First-principles data

Calculations on CaTiO3 (perovskite, 8 f.u.) with Ti-for-Ca substitution (×1) and Ca vacancy (×1) (lowest arrangement found, stress-free, space group Pmm2, pseudocubic axes a ≤ b ≤ c, single domain at 0 K and fixed strain) with LDA (remark: the same calculation in r2SCAN+rVV10 missed its lab check; the cell is polar, so this may be a frozen ferroelectric's response; r2SCAN+rVV10 overestimates undoped CaTiO3's permittivity) yield a ΔD/(ε0 ΔE) along a between E = ±1 MV/cm of 107, a change in a-axis polarization from 0 to 1 MV/cm of 9.42 μC/cm² and an energy storage density (ESD) for a field of 1 MV/cm parallel to a of 4.02 J/cm³. With HSE, we obtain for tantalum atom replacing molybdenum next to a missing tellurium atom in a free-standing 2H-MoTe2 monolayer (remark: may be a broken-symmetry spin state; such sites, shapes and spins missed their lab check) a net spin magnetic moment (q = -2) of 1 Bohr magnetons. With TASK on r2SCAN geometries, we obtain for 3C-SiC (space group F-43m) doped with 1.8×10²¹ cm⁻³ Sb occupying 3.7% of the Si sites (periodic dopants in charge state q = 0, undoped lattice parameters from r2SCAN, w/o SOC) (remark: not checked against measurements) an Ω_cell × rms electron–dopant matrix element Mkk′ for k and k′ 0.96 Å⁻¹ apart at 0.89 eV from the band edge of 4 eV Å³. With LDA, we obtain for B1 MgO with 1 substitutional Be on the Mg sublattice per 16-formula-unit supercell ((111) film clamped to the lattice of VN, space group Cm, pseudocubic axes a ≤ b ≤ c) (remark: the same calculation in r2SCAN+rVV10 missed its lab check; r2SCAN+rVV10 missed a lab check of how strain shifts anatase's soft mode) a soft-mode wavenumber along a of 418 cm-1, a soft-mode frequency along the b axis of 418 cm-1, an ω_soft (E ∥ c) of 389 cm-1, a fraction of the a-axis ionic permittivity due to the soft mode of 0.10, a soft-mode dielectric strength normalised to the sum over all polar phonons (E ∥ b) of 0.10 and a soft-mode dielectric strength normalised to the sum over all polar phonons (E ∥ c) of 0.16. With transition-state theory on HSE06-D3(BJ)//r2SCAN+rVV10, we obtain for the reaction Mo(cht)(CO)3 → Mo(cht)(CO)2* + CO (Mo(cht)(CO)3 = tricarbonyl(cycloheptatriene)molybdenum) at a full inhibitor layer of ethanol (bound by EtOH + OH* → C2H5O* + H2O; 5.4 per nm²), less one molecule per cell, on OH-terminated amorphous Al2O3 (7.2 OH nm⁻²) (1.11 nm² surface unit cell, gas-phase pressure of 10 Pa) (remark: not checked against measurements; a spectator ligand has slipped on or left its metal; from a constrained structure, not a true saddle; one patch of a glass that a learned potential made; the separated products may be too high; the slab has a lower form; with estimated vibrations) a log10 of the net rate per site in s⁻¹ at 150 °C, for this reaction in the absence of competing ones of -31.2, a log10 of the net rate per site in s⁻¹ at 250 °C, for this reaction in the absence of competing ones of -25.7 and a log10 of the net rate per site in s⁻¹ at 350 °C, for this reaction in the absence of competing ones of -21.9. With LAK + defect scattering theory, we obtain for arsenic on a lattice site (AsMo) in Mo (Im-3m, no. 229) a Δρ0/c in the dilute limit of 7.91 μΩ cm per at.%. With PBE0-D3(BJ)/SMD//B3LYP-D4, we obtain for the aqueous cleavage of the Si-N bond of Si(NH2)2(OH)-NHSiH3 (a cluster model of silicon nitride) by H2O2 (keeping its O-O bond) (associative attack at 1 molar etchant, with 3 more water molecules included explicitly) (remark: this method missed its lab check) a free energy of the Si–N bond-breaking transition state TS4 relative to the isolated reactants at 25 °C of 35.8 kJ mol⁻¹ and a ΔG(separated reactants → product complex) at 25 °C of -34.0 kJ mol⁻¹. Calculations on gaseous CH4 (name: methane) with ωB97M-V//ωB97X-D3(BJ) yield a C 2p character of the orbital vacated on vertical ionization of 57 %, a H 1s character of the orbital vacated on vertical ionization of 39 %, a contribution from outside the free atoms' occupied shells to the orbital emptied by vertical ionisation of 4 % and a root-mean-square (RMS) radius of the orbital from which the electron is removed in vertical ionization of 1.2 Å. With rev-vdW-DF2, we obtain for the elementary step cyclo[C(CH2CH3)CH2CH2CH2CH2CH2]* → cyclo[C(CH2CH3)CH2CH2CH2CH2CH]* + H* on the Ru(10-15) surface (remark: this method missed its lab check) an activation energy (Ea) relative to the adsorbed reactant state of 0.21 eV. Calculations on gaseous MoCl3(OiPr) (name: trichloro(isopropoxo)molybdenum) with binary-encounter-Bethe (BEB) theory on Hartree-Fock orbitals with an ωB97M-V threshold (remark: not checked against measurements; Hartree-Fock's electronic state may differ from DFT's) yield a total electron impact ionisation cross-section at 70 eV of 21.3 Å², a total electron impact ionisation cross-section at 100 eV of 21.0 Å², a total electron impact ionisation cross-section at 200 eV of 16.9 Å², a total electron impact ionisation cross-section at 500 eV of 10.0 Å² and a total electron impact ionisation cross-section at 1000 eV of 6.08 Å². With optB88-vdW//rev-vdW-DF2, we obtain for I atom transfer from adsorbed SiI3N(CH3)2 to the Si-terminated (112) surface of tetragonal WSi2, leaving SiI2N(CH3)2* (remark: not checked against measurements) a reaction energy E_rxn, non-interacting separate adsorbates of -1.65 eV. Calculations on the reaction cyclo[CCCHCHCH]* → cyclo[CCCCHCH]* + H* on Al-terminated RuAl(100) with optB88-vdW//rev-vdW-DF2 (remark: not checked against measurements) yield a reaction energy E_rxn, non-interacting separate adsorbates of 1.27 eV. Calculations on an O atom (bonded to 4 In; 3.65 Å from the defect) at an O vacancy holding one H (charge +1; as H on metal; the missing O was bonded to 3 In; nearest metals In at 1.9 Å, In at 2.0 Å, In at 2.9 Å, In at 3.6 Å and In at 3.7 Å) in amorphous In2O3 with HSE06 on r2SCAN geometries (remark: such values missed their lab check; a learned potential made the glass; the sign means little, as η is near 1) yield a ¹⁷O quadrupole coupling constant (C_Q) of -1.81 MHz. With r2SCAN-D4//ωB97X-D3(BJ), we obtain for F atom elimination from HfF(OH)2 upon gas-phase electron capture to leave the Hf(OH)2⁻ anion (remark: not checked against measurements) a thermochemical reaction threshold ΔE(0 K) of 6.70 eV. Calculations on the aqueous equilibrium [Hf(O2)(OH)4(H2O)]²⁻ + H2O2 ⇌ [Hf(HO2)(O2)(OH)3(H2O)]²⁻ + H2O (ligand, in any protonation state: peroxide) with ωB97M-V/SMD//B3LYP-D4 with 12 explicit outer waters plus a DLPNO-CCSD(T) correction found without them (remark: not checked against measurements, and ωB97M-V/SMD's mean absolute error on binding constants is 1.8 log units) yield a log_10 K (25 °C) of 2.6. With ωB97M-V/SMD//B3LYP-D4, we obtain for the first transition state in the aqueous cleavage of the In-N bond of In(OH)2(H2O)-NH2 (a cluster model of InN) by HF (3 further explicit waters, etchant at 1 mol/L, a path on which the metal first binds the new group; at this point: In-F forms) a Wiberg index of the scissile In–N bond to the leaving group of 0.38, an IAO net charge q(In) of the central atom of 1.59 e, an IAO atomic charge on the departing N atom of -0.81 e and a Wiberg index for the partially formed In-F bond of 0.09. Calculations on a Ru atom (bonded to 6 C, and to N of the surface) of intact adsorbed (benzene)(1,3-cyclohexadiene)ruthenium on clean TiN(100) (areal coverage of 0.86 per square nanometer) with r2SCAN ΔSCF on r2SCAN+rVV10 geometries (remark: not checked against measurements; partly dissociated, with a bond stretched by over 18%; less sure for a transition metal in a compound) yield a core-level Ru 3d5/2 binding-energy shift (relative to Ru bonded to 10 C in gaseous Ru(C6H6)(chd), after adding the adsorbate-free surface's work function) of -2.62 eV, an initial-state part of the Ru 3d5/2 shift (relative to Ru bonded to 10 C in gaseous Ru(C6H6)(chd), after adding the adsorbate-free surface's work function) of -0.11 eV and a final-state (screening) part of the Ru 3d5/2 shift (relative to Ru bonded to 10 C in gaseous Ru(C6H6)(chd), after adding the adsorbate-free surface's work function) of -2.51 eV. With collision-limit rate theory on ωB97M-V//ωB97X-D3(BJ), we obtain for the protonolysis reaction CuCl(g) + H2O2(g) → Cu(OOH)(g) + HCl(g) (remark: this method missed its lab check on rates; no saddle was found, and the real rate may be far lower) an upper bound on log10(k∞/cm³ molecule⁻¹ s⁻¹) at 100 °C of -25.3, an upper bound on log10(k∞/cm³ molecule⁻¹ s⁻¹) at 200 °C of -21.8, an upper bound on log10(k∞/cm³ molecule⁻¹ s⁻¹) at 300 °C of -19.5 and an upper bound on log10(k∞/cm³ molecule⁻¹ s⁻¹) at 400 °C of -17.9. With HSE, we obtain for missing O atom near the interface of amorphous Al2O3 with amorphous In3GaZn2O8 (6.8 Å deep in a-In3GaZn2O8 from interface 1, bonded to 1 Ga, 1 In and 2 Zn, for EF at the valence band edge of a-In3GaZn2O8 and O2 molecules as the reservoir) (remark: one site in one model; includes a wider rearrangement of the stack; not converged with the cell's size; not checked against measurements) a formation energy, charge state +1 of 0.97 eV and a formation energy, charge state 0 of 3.05 eV. Calculations on the elementary step Ta(NH3)I4* → Ta(NH2)(HI)I3* on the N termination of ε-TaN(10-11) with rev-vdW-DF2 (remark: this method puts whole depositions too far uphill) yield a reaction energy E_rxn, non-interacting separate adsorbates of 1.19 eV. With PBE0-D3(BJ), we obtain for the gas-phase reaction Rh(Me-amd)(CO)2 + H2 → RhH(CO)2 + HMe-amd (Me-amd: N,N'-dimethylacetamidinato) (remark: not checked against measurements; the saddle lies below the separated products; a lower saddle may have been missed; oxidative addition wasn't searched) a single-step enthalpy barrier at 298 K from separated reactants of 68.5 kJ mol⁻¹ and a ΔS_act at 298 K, 1 bar (one step, reactants at infinite separation) of -126 J/(mol K). Calculations on ZnF2⁺ + ZnF2⁻ pair formation from an isolated [ZnF2]2 molecule under electron impact with r2SCAN-D4//ωB97X-D3(BJ) (remark: not checked against measurements) yield a thermochemical reaction threshold ΔE(0 K) of 13.11 eV. With B2GP-PLYP-D3(BJ)//ωB97X-D3(BJ), we obtain for the gas-phase dissociative ionization e⁻ + Ru(EtCp)Me(CO) → Ru(EtCp)(CO)⁺ + CH3 + 2 e⁻ (remark: not checked against measurements) a thermochemical reaction threshold ΔE(0 K) of 8.78 eV. With transition-state theory on r2SCAN+rVV10, we obtain for the reaction C11H19O2* + H2O → Hthd + OH* at a full inhibitor layer of 2,2,6,6-tetramethyl-3,5-heptanedione (enol) (bound by Hthd → C11H19O2* + ½ H2; 1.3 per nm²) on bare Cu(111) (1.48 nm² cell, gas at 10 Pa) (remark: this method missed its lab check on layers' densities and losses; includes a rearrangement of the surface) an Arrhenius Ea of the reaction from the adsorbed state at 250 °C of 0.32 eV, a log10 of the attempt frequency for reaction from the adsorbed state in s⁻¹ at 250 °C of 12.3 and a log10 of the rate constant from the adsorbed state in s⁻¹ at 250 °C of 9.2. With r2SCAN-D4//ωB97X-D3(BJ), we obtain for the gas-phase dissociative ionization e⁻ + AlH2(SiH3) → AlH(SiH3)⁺ + H + 2 e⁻ (remark: not checked against measurements) a thermochemical reaction threshold ΔE(0 K) of 10.12 eV. With B2GP-PLYP-D3(BJ)//ωB97X-D3(BJ), we obtain for the gas-phase dissociative electron attachment e⁻ + RhMe3 → RhMe2 + CH3⁻ (remark: not checked against measurements) a thermochemical reaction threshold ΔE(0 K) of 2.58 eV. With r2SCAN-D4//ωB97X-D3(BJ), we obtain for the protonolysis reaction SiHCl3(g) + (CH3)2NNH2(g) → SiCl3NHN(CH3)2(g) + H2(g) (remark: the same calculation in ωB97M-V missed its lab check on activation energies) an activation enthalpy ΔH‡ at 298 K for the singlet pathway from isolated reactants of 130.5 kJ mol⁻¹. Calculations on Zn on Rh's site in Rh (Fm-3m) with r²SCAN (remark: the same calculation in PBEsol missed its lab check) yield a relaxation volume of -0.2 Å3, a slope of the defect formation energy versus biaxial strain in the (111) plane (tensile positive) of 5 meV/% and a dE_f/dε (uniaxial stress ∥ [100], tensile ε > 0) of 1 meV/%. Calculations on the band of the O-H stretch of OH bonded to Si (2 modes per cell) at the reacting site before the step O-H* + SiH2I2 → O-SiH2I* + HI on amorphous SiO2 surface with 4.1 OH groups per nm² (supercell cross-section 1.5 nm²) with r2SCAN+rVV10 (remark: one small patch, and a learned potential made the glass) yield an average length of the stretching bonds of 0.959 Å and a Cartesian interatomic force constant along the bond of 50.8 eV/Å². With HSE, we obtain for Ru_i diffusion in argutite (GeO2) (path: the lowest for long-range travel along one line, charge +2) (remark: a rival form or path lies close; not checked against measurements) a lowest eigenvalue of the saddle-point elastic dipole tensor relative to the orientation-averaged ground state (positive for lattice expansion) of 0.6 eV, an intermediate principal component of the activation elastic dipole, saddle point minus orientation-averaged ground state (positive if it expands the crystal) of 10.2 eV and a highest principal value of the activation elastic dipole tensor (saddle point minus orientation-averaged ground state, positive for expansion) of 19.8 eV. Calculations on an O atom (neighbours Zn at 2.06 Å (which has 4 O), In at 2.09 Å (5 O), In at 2.12 Å (3 O), In at 2.17 Å (5 O); 2.53 Å from the defect) at an O vacancy holding one H (charge -1; as H on metal; the missing O was bonded to 1 In, 1 Ga and 1 Zn; nearest metals Ga at 1.8 Å, Zn at 1.9 Å, In at 2.6 Å, Ga at 2.8 Å and Ga at 3.4 Å) in amorphous InGaZnO4 of low density (5.53 g/cm³) with HSE06 on r2SCAN geometries (remark: such values missed their lab check; a learned potential made the glass; metals trap two of the electrons, and in HSE06 such forms are almost never as stable as charge +1; the sign means little, as η is near 1) yield a ¹⁷O quadrupole coupling constant (C_Q) of 2.17 MHz and an asymmetry parameter of the nuclear quadrupole interaction of 0.94. With a collision-limit estimate on ωB97M(2)//PBE0-D3(BJ), we obtain for the gas-phase reaction HfMe3 → HfMe2 + Me (remark: not checked against measurements) an upper bound on log10(k∞/s⁻¹) at 200 °C of -16.7, an upper bound on log10(k∞/s⁻¹) at 300 °C of -10.8 and an upper bound on log10(k∞/s⁻¹) at 400 °C of -6.6.